DFT results

[HSE06] tetragonal AlY2MgN (P4/mmm), carbon substituting for nitrogen (C_N), sublattice concentration 1/8: substitutional energy = 2.60 eV
[MS0] rhombohedral lutetium oxybromide (R-3m): reciprocal of the direction-averaged inverse hole effective mass = 2.127 mₑ
[PBEsol] AlGa2Ta, slab cut parallel to the (100) plane, ~11 Å slab cut parallel to the {110} planes of the tetragonal parent structure: unit-cell edge length a = 3.800 angstrom, b-axis lattice constant = 8.499 angstrom, nearest-neighbor distance averaged over all atoms = 2.680 angstrom, thickness d from the bottommost to the topmost atom = 9.723 angstrom
[HISS+SOC] tetragonal AgRaSF (P4/nmm): computed minimum vertical band gap = 2.667 eV
[LDA] trigonal VMo3S5Se3 (P3m1), neutral sulfur vacancy (Vac_S) (site 2 of 5), 36-atom cell, μi = μi(pure element) (remark: doubtful: it includes the strain energy of another functional's geometry): E_f = 3.69 eV
[vdW-DF-C09] CoPdNi2 (P-6m2), (11-20) surface, 7.7 Å film: work function Φ = 4.44 eV
[HSE06] BaSr3Rh4Co4Sn8 (I4mm): computed bandgap energy = 0.00 eV
[r2SCAN] Pt3Ni (P-6m2), neutral Pt vacancy (next to 3 Ni and 9 Pt), 36-atom cell (remark: doubtful: the cells may be in different spin or electronic states, so their differences needn't come from the stated change): density of states N(E) averaged over approximately EF ± 0.4 eV = 0.979 states/eV per atom, electron spin polarization in an energy window around EF = -25.38 %, total spin moment ms of the cell = 16 μB, maximum local spin moment = 1.203 μB